compound & system & theory & highest filled level relative to the vacuum (on the atom's side) [eV] & lowest empty level relative to the vacuum (on the atom's side) [eV] \\
\hline
one Cr atom on free-standing monolayer h-BN with a six-atom hole (one ring) whose 6 rim atoms each carry one H & where it lands, in a periodic sheet of 72 atoms & HSE06+rVV10 on r²SCAN+rVV10 geometries & -4.27 & -1.87 \\
one tin atom on a suspended hexagonal BN single layer with a four-atom nanopore centred on a missing B site, its three neighbours also missing & as-landed position, N_sheet = 68 with PBC & HSE06+rVV10 on r²SCAN+rVV10 geometries & -4.03 & -2.65 \\